Computed values

r²SCAN+rVV10 gives Cs₂CeSe₂Cl₂ (I4/mmm, no. 139) a minimum Ce–Cl interatomic distance of 2.75 Å, a minimum Ce–Se interatomic distance of 2.77 Å and a minimum Cs–Cl interatomic distance of 3.45 Å.
DFT-r2SCAN predicts that tetragonal NbRu<sub>3</sub>Al<sub>2</sub> (P4/mmm, tetragonal) has a minimum Ru–Al interatomic distance of 2.59 Å and a minimum Nb–Ru interatomic distance of 2.66 Å.
DFT-r2SCAN predicts that orthorhombic ScV<sub>4</sub>Si<sub>3</sub> (Amm2, orthorhombic) has a shortest V–V distance of 2.45 Å, a minimum V–Si interatomic distance of 2.48 Å and a minimum Sc–Si interatomic distance of 2.58 Å.
r²SCAN+U gives rhombohedral Rb<sub>2</sub>ScV<sub>3</sub>F<sub>12</sub> (R-3m, rhombohedral) a minimum V–F interatomic distance of 2.00 Å, a minimum Sc–F interatomic distance of 2.01 Å and a minimum Rb–F interatomic distance of 3.08 Å.
DFT-r2SCAN gives La2Rh3AgSn4 (P-4m2) a minimum Rh–Sn interatomic distance of 2.57 Å, a minimum Ag–Sn interatomic distance of 2.70 Å and a minimum La–Sn interatomic distance of 3.48 Å.
DFT-r2SCAN predicts that tetragonal LiCmSe<sub>2</sub> (I4<sub>1</sub>/amd, tetragonal) has a shortest Cm–Se bond length of 2.89 Å and a minimum Li–Se interatomic distance of 2.89 Å.
DFT-r2SCAN predicts that tetragonal Ti<sub>6</sub>FeCo (I4/mmm, tetragonal) has a minimum Ti–Co interatomic distance of 2.58 Å, a minimum Ti–Fe interatomic distance of 2.58 Å and a shortest Ti–Ti distance of 2.84 Å.
DFT-r2SCAN predicts that Hf3TaSb (C2/m) has a shortest Ta–Ta distance of 2.91 Å, a minimum Hf–Ta interatomic distance of 2.94 Å and a minimum Hf–Sb interatomic distance of 3.01 Å.
DFT-r2SCAN predicts that orthorhombic LaYRhPt (Amm2, orthorhombic) has a minimum La–Rh interatomic distance of 2.71 Å, a minimum Rh–Pt interatomic distance of 2.92 Å and a minimum Y–Rh interatomic distance of 2.99 Å.
DFT-r2SCAN gives tetragonal FeRh<sub>4</sub>ZnAl<sub>2</sub> (P4/mmm, tetragonal) a minimum Fe–Rh interatomic distance of 2.57 Å, a minimum Rh–Al interatomic distance of 2.57 Å and a minimum Rh–Zn interatomic distance of 2.59 Å.
DFT-r2SCAN predicts that orthorhombic YV<sub>2</sub>Fe<sub>10</sub> (Immm, orthorhombic) has a shortest Fe–Fe distance of 2.38 Å, a shortest V–V distance of 2.49 Å and a minimum Y–Fe interatomic distance of 2.97 Å.
DFT-r2SCAN gives orthorhombic ScTa<sub>2</sub>Ru<sub>2</sub> (Cmcm, orthorhombic) a minimum Ta–Ru interatomic distance of 2.69 Å and a minimum Sc–Ru interatomic distance of 2.76 Å.
DFT-r2SCAN gives monoclinic Ba<sub>2</sub>UBe<sub>2</sub>P<sub>4</sub> (C2/m, monoclinic) a minimum Be–P interatomic distance of 2.23 Å, a minimum U–P interatomic distance of 2.76 Å and a minimum Ba–P interatomic distance of 3.20 Å.
r²SCAN+rVV10 predicts that tetragonal K<sub>2</sub>YbCdAs<sub>2</sub> (P-4m2, tetragonal) has a minimum Cd–As interatomic distance of 2.84 Å, a minimum Yb–As interatomic distance of 2.84 Å and a minimum K–As interatomic distance of 3.42 Å.
r²SCAN+rVV10 predicts that monoclinic Cs<sub>2</sub>Na<sub>2</sub>CeS<sub>4</sub> (C2/m, monoclinic) has a minimum Na–S interatomic distance of 2.63 Å, a minimum Ce–S interatomic distance of 2.75 Å and a minimum Cs–S interatomic distance of 3.47 Å.
DFT-r2SCAN predicts that orthorhombic ordered MoAs<sub>0.5</sub>P<sub>0.5</sub> (Imm2, orthorhombic) has a minimum Mo–P interatomic distance of 2.46 Å and a minimum Mo–As interatomic distance of 2.53 Å.